Computed values

HSE predicts that rhombohedral B<sub>2</sub>NP (R3m) (biaxial ε<sub>∥</sub> = +0.75%, (0001) plane) has a cell volume per atom of 9 Å^3/atom. SCAN+rVV10 predicts that hexagonal SrHOI (P6<sub>3</sub>mc) has a cell volume per atom of 22 Å^3/atom. r²SCAN gives tetragonal BeCdSSe (P-4m2) a cell volume per atom of 21 Å^3/atom. rigid-ion Morse (force field) gives MgZn5O6 (P-3m1) a cell volume per atom of 9 Å^3/atom.